First-principles data

r²SCAN+rVV10 shifted to the HSE06 gap predicts that C12H14N4O5 (P-1) has an onset of direct absorption at 1 per μm of 2.87 eV, a calculated onset above band gap of 0.05 eV, an onset of direct absorption at 10 per μm of 4.19 eV, a direct absorption at 589 nm of 0.00 per μm and an efficiency of an ideal solar cell 0.5 μm thick by direct absorption of 3.2 %. r²SCAN shifted to the HSE06 gap gives TlHP₂O₇ (P2₁/c, no. 14) an onset of direct absorption at 1 per μm of 4.26 eV, a calculated onset above band gap of 0.46 eV, an onset of direct absorption at 10 per μm of 4.86 eV, a direct absorption at 589 nm of 0.00 per μm and an efficiency of an ideal solar cell 0.5 μm thick by direct absorption of 0.0 %. r²SCAN shifted to the HSE06 gap predicts that the strontium yttrium aluminum sulfide Sr₂YAlS₅ (Cmc2₁, no. 36) has an onset of direct absorption at 1 per μm of 3.68 eV, a calculated onset above band gap of 0.57 eV, an onset of direct absorption at 10 per μm of 4.22 eV, a direct absorption at 589 nm of 0.00 per μm and an efficiency of an ideal solar cell 0.5 μm thick by direct absorption of 0.8 %. r²SCAN+rVV10 shifted to the HSE06 gap predicts that the silver zinc chloride AgZnCl₃ (C2/c, no. 15) has an onset of direct absorption at 1 per μm of 4.45 eV, a calculated onset above band gap of 0.70 eV, an onset of direct absorption at 10 per μm of 5.43 eV, a direct absorption at 589 nm of 0.00 per μm and an efficiency of an ideal solar cell 0.5 μm thick by direct absorption of 0.0 %.